{"compound": "HfGeN2O", "space_group": "Cc", "method": "MACE-MPA-0 (machine-learned potential)", "bulk elastic modulus [GPa]": 44}
{"compound": "CrPt5", "space_group": "Cmmm", "method": "PET-OMat-S (machine-learned potential)", "bulk elastic modulus [GPa]": 220}
{"compound": "MgNiP", "space_group": "P4/nmm", "method": "MACE-MPA-0 (machine-learned potential)", "bulk elastic modulus [GPa]": 105}
{"compound": "Y4P4Te3Se", "space_group": "Cm", "method": "PET-MAD-S 1.6 (machine-learned potential)", "bulk elastic modulus [GPa]": 59}
{"compound": "TiMo8", "space_group": "I4/mmm", "method": "PET-OMat-S (machine-learned potential)", "bulk elastic modulus [GPa]": 233}
{"compound": "V2CS2", "space_group": "P-3m1", "method": "rVV10", "bulk elastic modulus [GPa]": 76}
{"compound": "Co2Ni3Al2", "space_group": "C2/m", "method": "MEAM (force field)", "bulk elastic modulus [GPa]": 180}
{"compound": "Be2SnGeP4", "space_group": "I-4", "method": "PET-OMAD-S (machine-learned potential)", "bulk elastic modulus [GPa]": 80}
{"compound": "Ni2Co3RuSi4", "space_group": "P2/m", "method": "MACE-MPA-0 (machine-learned potential)", "bulk elastic modulus [GPa]": 203}
{"compound": "Sn2GeSSe5", "space_group": "Cm", "method": "PET-MAD-S 1.6+D3(BJ) (machine-learned potential)", "bulk elastic modulus [GPa]": 38}
{"compound": "Sc3Ru2Pt", "space_group": "P4/mmm", "method": "MACE-MPA-0 (machine-learned potential)", "bulk elastic modulus [GPa]": 148}
{"compound": "ZrRuCoAl", "space_group": "Imm2", "method": "PET-OMat-S (machine-learned potential)", "bulk elastic modulus [GPa]": 178}
{"compound": "Sc2ZrNiCu2Al2Ga", "space_group": "Amm2", "method": "PET-OMat-S (machine-learned potential)", "remark": "doubtful: it relaxed to a cell whose proportions differ from the given one's by over 8%", "bulk elastic modulus [GPa]": 105}
{"compound": "TiCo2Pt", "space_group": "P4/mmm", "method": "PBEsol", "bulk elastic modulus [GPa]": 253}
{"compound": "SrLaCu2As2", "space_group": "P-3m1", "method": "PBEsol", "bulk elastic modulus [GPa]": 78}
{"compound": "Ta4W5", "space_group": "I4/mmm", "method": "PET-OMAD-S (machine-learned potential)", "bulk elastic modulus [GPa]": 238}